First-principles data

[PBE0-D3(BJ)//ωB97X-D3(BJ)] gaseous NbCl4, name: niobium tetrachloride (remark: not checked against measurements): ionization energy without geometry relaxation = 8.03 eV, adiabatic ionisation energy = 7.77 eV, vertical electron affinity (VEA) = 2.16 eV, electron affinity E(optimized neutral) − E(optimized anion) = 2.55 eV, anion VDE = 2.93 eV
[ωB97M-V//ωB97X-D3(BJ)] gaseous IrS2, name: iridium disulfide (remark: not checked against measurements; spin-contaminated): ionization energy without geometry relaxation = 9.02 eV, electron affinity E(optimized neutral) − E(optimized anion) = 3.14 eV
[PBE0-D3(BJ)//ωB97X-D3(BJ)] gaseous styrene: ionization energy without geometry relaxation = 8.32 eV, adiabatic ionisation energy = 8.14 eV
[CCSD(T)//ωB97X-D3(BJ)] gaseous PtOBr, name: bromooxoplatinum (remark: not checked against measurements; a ground state's spin is unsure): ionization energy without geometry relaxation = 10.28 eV, adiabatic ionisation energy = 10.23 eV, vertical electron affinity (VEA) = 2.89 eV, electron affinity E(optimized neutral) − E(optimized anion) = 3.54 eV
[ωB97M-V//ωB97X-D3(BJ)] gaseous PbF, name: lead monofluoride (remark: not checked against measurements): ionization energy without geometry relaxation = 7.60 eV, adiabatic ionisation energy = 7.53 eV, vertical electron affinity (VEA) = 0.82 eV, electron affinity E(optimized neutral) − E(optimized anion) = 0.92 eV, anion VDE = 0.97 eV
[CCSD(T)//ωB97X-D3(BJ)] gaseous BBr, name: boron monobromide: ionization energy without geometry relaxation = 9.92 eV, adiabatic ionisation energy = 9.72 eV
[CCSD(T)//ωB97X-D3(BJ)] gaseous ZnMe(OEt), name: ethoxo(methyl)zinc (remark: not checked against measurements): ionization energy without geometry relaxation = 9.44 eV, adiabatic ionisation energy = 9.08 eV
[ωB97M-V//ωB97X-D3(BJ)] gaseous TiF4(OMe2), name: (dimethyl ether)tetrafluorotitanium (remark: not checked against measurements): ionization energy without geometry relaxation = 11.47 eV, first adiabatic ionization energy (cation fragmented but still loosely held together) = 10.16 eV, vertical electron affinity (VEA) = 0.37 eV, electron affinity E(optimized neutral) − E(optimized anion) = 1.37 eV, anion VDE = 2.33 eV
[B2GP-PLYP-D3(BJ)//ωB97X-D3(BJ)] gaseous Nb(NMe2)4, name: tetrakis(dimethylamido)niobium (remark: not checked against measurements): ionization energy without geometry relaxation = 5.39 eV, adiabatic ionisation energy = 4.65 eV
[PBE0-D3(BJ)//ωB97X-D3(BJ)] gaseous Hf(OtBu)2, name: bis(tert-butoxo)hafnium (remark: not checked against measurements): ionization energy without geometry relaxation = 6.14 eV, adiabatic ionisation energy = 5.71 eV, electron affinity E(optimized neutral) − E(optimized anion) = 0.25 eV, anion VDE = 0.55 eV
[B2GP-PLYP-D3(BJ)//ωB97X-D3(BJ)] gaseous Nb(OEt)4, name: tetraethoxoniobium (remark: not checked against measurements): ionization energy without geometry relaxation = 5.73 eV, adiabatic ionisation energy = 4.54 eV, electron affinity E(optimized neutral) − E(optimized anion) = 0.53 eV, anion VDE = 0.98 eV
[B2GP-PLYP-D3(BJ)//ωB97X-D3(BJ)] gaseous GaH3(CO), name: carbonyltrihydridogallium (remark: not checked against measurements): ionization energy without geometry relaxation = 10.72 eV, adiabatic ionisation energy = 9.73 eV, electron affinity E(optimized neutral) − E(optimized anion) = 0.50 eV, anion VDE = 1.43 eV
[PBE0-D3(BJ)//ωB97X-D3(BJ)] gaseous AlClI, name: chloroiodoaluminium (remark: not checked against measurements): ionization energy without geometry relaxation = 8.40 eV, vertical electron affinity (VEA) = 1.81 eV, electron affinity E(optimized neutral) − E(optimized anion) = 2.40 eV, anion VDE = 2.84 eV
[PBE0-D3(BJ)//ωB97X-D3(BJ)] gaseous Sb(NH2)3, name: triamidoantimony (remark: not checked against measurements): ionization energy without geometry relaxation = 8.56 eV, adiabatic ionisation energy = 7.97 eV
[PBE0-D3(BJ)//ωB97X-D3(BJ)] gaseous Cl2O, name: dichlorine monoxide (remark: not checked against measurements): ionization energy without geometry relaxation = 10.72 eV, vertical electron affinity (VEA) = 1.20 eV, adiabatic electron affinity (anion strongly elongated) = 2.66 eV, VDE (anion optimizes to a highly stretched structure) = 3.85 eV
[r²SCAN-D4//ωB97X-D3(BJ)] gaseous SiMeF2, name: difluoro(methyl)silicon (remark: not checked against measurements): ionization energy without geometry relaxation = 9.02 eV, adiabatic ionisation energy = 7.78 eV, vertical electron affinity (VEA) = 0.75 eV, anion VDE = 1.95 eV
[B2GP-PLYP-D3(BJ)//ωB97X-D3(BJ)] gaseous Zr(MeCp)2Me, name: methylbis(methylcyclopentadienyl)zirconium (remark: not checked against measurements): ionization energy without geometry relaxation = 5.52 eV, adiabatic ionisation energy = 5.52 eV, vertical electron affinity (VEA) = 0.14 eV
[r²SCAN-D4//ωB97X-D3(BJ)] gaseous GeCl3(OCH2CF3), name: trichloro(2,2,2-trifluoroethoxy)germane (remark: not checked against measurements): ionization energy without geometry relaxation = 10.74 eV, adiabatic ionisation energy = 10.30 eV, vertical electron affinity (VEA) = 0.49 eV, electron affinity E(optimized neutral) − E(optimized anion) = 2.12 eV, anion VDE = 3.69 eV
[ωB97M-V//ωB97X-D3(BJ)] gaseous TaCl2Br3, name: tribromodichlorotantalum (remark: not checked against measurements): ionization energy without geometry relaxation = 10.31 eV, IE_ad (rearranged cation structure) = 9.41 eV, vertical electron affinity (VEA) = 2.66 eV, electron affinity E(optimized neutral) − E(optimized anion) = 2.89 eV, anion VDE = 3.10 eV
[CCSD(T)//ωB97X-D3(BJ)] gaseous BH(OH2), name: aquahydridoboron (remark: not checked against measurements; a structure keeps a stray imaginary mode; the neutral has a lower form): ionization energy without geometry relaxation = 7.19 eV, adiabatic ionisation energy = 6.68 eV
[PBE0-D3(BJ)//ωB97X-D3(BJ)] gaseous CCl2Br, name: bromodichloromethyl radical (remark: not checked against measurements): ionization energy without geometry relaxation = 8.42 eV, vertical electron affinity (VEA) = 0.78 eV, electron affinity E(optimized neutral) − E(optimized anion) = 1.94 eV, anion VDE = 3.07 eV
[PBE0-D3(BJ)//ωB97X-D3(BJ)] gaseous CBrI2, name: bromodiiodomethyl radical (remark: not checked against measurements): ionization energy without geometry relaxation = 7.67 eV, vertical electron affinity (VEA) = 1.14 eV, electron affinity E(optimized neutral) − E(optimized anion) = 2.27 eV, anion VDE = 3.07 eV
[PBE0-D3(BJ)//ωB97X-D3(BJ)] gaseous SbF2Cl, name: chlorodifluoroantimony (remark: not checked against measurements): ionization energy without geometry relaxation = 11.42 eV, adiabatic ionisation energy = 11.17 eV, vertical electron affinity (VEA) = 0.29 eV, electron affinity E(optimized neutral) − E(optimized anion) = 1.45 eV, anion VDE = 3.26 eV
[r²SCAN-D4//ωB97X-D3(BJ)] gaseous HfI, name: hafnium monoiodide (remark: not checked against measurements; includes a large, rough spin-orbit shift): ionization energy without geometry relaxation = 6.68 eV, adiabatic ionisation energy = 6.64 eV